Simulation summary

- zeolitic SiO2 (framework type GME) at 250 K under a pressure of 2.5 bar, single-component CF4: PBE-D4 heat of adsorption Q_ads 25.1 kJ/mol, diffusion barrier height 2.24 RT